Calculated properties

| formula | case | method | remark | lowest principal value of the static dielectric constant κ | middle principal value of the diagonalised static permittivity tensor | static dielectric constant ε$_{s}$ (largest principal component) |
|---|---|---|---|---|---|---|
| perovskite SrTiO3 with 6 Nd for Sr and 6 Al for Ti in 8 formula units | one quasi-random cell, stress-free, space group Amm2, pseudocubic axes a ≤ b ≤ c, single domain at 0 K and fixed strain | DFT-PBEsol | the same calculation in r2SCAN+rVV10 missed its lab check; omits the quantum motion that keeps real SrTiO3 non-polar | 21.3 | 33.1 | 41.1 |
| (111)-stacked superlattice of perovskite-structured BaTiO$_{3}$ and CaTiO$_{3}$ | alternating 3 and 1 cation layers, zero stress, P1, pseudocubic a ≤ b ≤ c, monodomain at 0 K, clamped | r²SCAN+rVV10 with PBEsol's Born charges and ε∞ | this method missed its lab check; the cell is polar, so this may be a frozen ferroelectric's response | 25.0 | 180 | 358 |
| (001)-stacked superlattice of perovskite-structured SrTiO$_{3}$ and SrHfO$_{3}$ | 2 and 2 cation planes in turn, stress-free, space group Pmc21, pseudocubic axes a ≤ b, single domain at 0 K and fixed strain | DFT (LDA) | the same calculation in r2SCAN+rVV10 missed its lab check; the cell is polar, so this may be a frozen ferroelectric's response; omits the quantum motion that keeps real SrTiO3 non-polar | 33.4 | 40.7 | 45.9 |
| RP-phase Sr$_{5}$Ti$_{4}$O$_{13}$ with 2 Zr_Ti per 2 f.u. | lowest arrangement found, stress-free, space group Cc, the ideal Ruddlesden-Popper cell's axes a ≤ b, single domain at 0 K and fixed strain | DFT-PBEsol | the same calculation in r2SCAN+rVV10 missed its lab check; the cell is polar, so this may be a frozen ferroelectric's response | 35.6 | 85.3 | 111 |
| (Mg, W) co-doped SrZrO$_{3}$ perovskite (1 Mg and 1 W on Zr sites per 8 f.u.) | lowest-energy arrangement found, stress-free, space group P-1, pseudocubic axes with a ≤ b ≤ c, single domain at 0 K, clamped strain | DFT (LDA) | the same calculation in r2SCAN+rVV10 missed its lab check | 32.3 | 36.6 | 45.8 |
| Ba/Zr co-doped SrTiO$_{3}$ perovskite (1 Ba replacing Sr and 1 Zr replacing Ti per 8 f.u.) | one quasi-random cell, stress-free, space group R3, pseudocubic axes a ≤ b ≤ c, single domain at 0 K and fixed strain | r²SCAN+rVV10 with PBEsol's Born charges and ε∞ | this method missed its lab check; the cell is polar, so this may be a frozen ferroelectric's response; omits the quantum motion that keeps real SrTiO3 non-polar | 62.8 | 104 | 104 |
| (Al, N)-codoped rock-salt MgO (2 Al replacing Mg, 2 N replacing O, 16 formula units) | lowest arrangement found, stress-free, space group Fmmm, pseudocubic axes a ≤ b ≤ c, single domain at 0 K and fixed strain | r²SCAN+rVV10 with PBEsol's Born charges and ε∞ | this method missed its lab check; r2SCAN+rVV10 misses the rise in permittivity seen in real (Be,Mg)O films | 11.6 | 12.2 | 12.3 |
| perovskite BaTiO$_{3}$ with 2 K for Ba and 1 O vacancy per 8 formula units | lowest-energy ordering found, stress-free Cm structure, pseudocubic setting with a ≤ b ≤ c, clamped single-domain response at 0 K | DFT (LDA) | the same calculation in r2SCAN+rVV10 missed its lab check; the cell is polar, so this may be a frozen ferroelectric's response | 31.6 | 70.4 | 92.0 |
| perovskite-phase CaTiO$_{3}$ with 1 scandium substituted for titanium and 1 hydrogen interstitial for every 8 formula units | minimum-energy configuration among those sampled, fully optimized, P1 symmetry, a ≤ b ≤ c in pseudocubic notation, monodomain, clamped-cell response at 0 K | DFT-PBEsol | the same calculation in r2SCAN+rVV10 missed its lab check; the cell is polar, so this may be a frozen ferroelectric's response; r2SCAN+rVV10 overestimates undoped CaTiO3's permittivity | 50.3 | 95.7 | 201 |
| RP-phase Sr$_{4}$Ti$_{3}$O$_{10}$ with 2 Ca_Sr per 2 f.u. | lowest arrangement found, stress-free, space group Pc, the ideal Ruddlesden-Popper cell's axes a ≤ b, single domain at 0 K and fixed strain | r²SCAN+rVV10 with PBEsol's Born charges and ε∞ | this method missed its lab check; the Ruddlesden-Popper cell can't hold tilts that may lower it; the cell is polar, so this may be a frozen ferroelectric's response | 38.3 | 138 | 154 |
| superlattice of alternating (100) layers of anatase TiO$_{2}$ and SiO$_{2}$ | 2 and 1 cation planes in turn, stress-free, space group P1, the ideal anatase cell's axes, single domain at 0 K and fixed strain | r²SCAN+rVV10 with PBEsol's Born charges and ε∞ | this method missed its lab check | 20.6 | 26.7 | 34.5 |
| Ca/Hf co-doped SrTiO$_{3}$ perovskite (4 Ca replacing Sr and 4 Hf replacing Ti per 8 f.u.) | single quasirandom supercell, lattice fixed at its zero-stress parameters, P1 symmetry, a ≤ b ≤ c in pseudocubic notation, single-domain state at 0 K | r²SCAN+rVV10 with PBEsol's Born charges and ε∞ | this method missed its lab check; the perovskite cell's tilts and polarity may come from its cation order; the cell is polar, so this may be a frozen ferroelectric's response; omits the quantum motion that keeps real SrTiO3 non-polar | 44.9 | 55.0 | 92.9 |
| (111)-stacked superlattice of perovskite-structured CaTiO$_{3}$ and CaHfO$_{3}$ | 3/1 cation-layer stacking, stress-free P21/c structure, a$_{pc}$ ≤ b$_{pc}$ ≤ c$_{pc}$, monodomain, fixed strain, T = 0 K | r²SCAN+rVV10 with PBEsol's Born charges and ε∞ | this method missed its lab check; r2SCAN+rVV10 overestimates undoped CaTiO3's permittivity | 89.1 | 113 | 133 |
| (001)-stacked superlattice of perovskite-structured SrTiO$_{3}$ and SrZrO$_{3}$ | 2 and 2 cation planes in turn, stress-free, space group Pmc21, pseudocubic axes a ≤ b, single domain at 0 K and fixed strain | DFT-PBEsol | the same calculation in r2SCAN+rVV10 missed its lab check; the cell is polar, so this may be a frozen ferroelectric's response; omits the quantum motion that keeps real SrTiO3 non-polar | 33.6 | 40.5 | 56.3 |
| La/Sc co-doped BaTiO$_{3}$ perovskite (4 La replacing Ba and 4 Sc replacing Ti per 8 f.u.) | one quasirandom cell, stress-free, Cc space group, pseudocubic axes ordered a ≤ b ≤ c, monodomain, 0 K, strain fixed | r²SCAN+rVV10 with PBEsol's Born charges and ε∞ | this method missed its lab check; the cell is polar, so this may be a frozen ferroelectric's response | 44.5 | 50.0 | 53.6 |
| RP-phase Sr$_{5}$Ti$_{4}$O$_{13}$ with 4 Ba_Sr per 2 f.u. | lowest arrangement found, stress-free, space group Fmm2, the ideal Ruddlesden-Popper cell's axes a ≤ b, single domain at 0 K and fixed strain | DFT-PBEsol | the same calculation in r2SCAN+rVV10 missed its lab check; functionals disagree on how polar it is; the cell is polar, so this may be a frozen ferroelectric's response | 57.5 | 168 | 241 |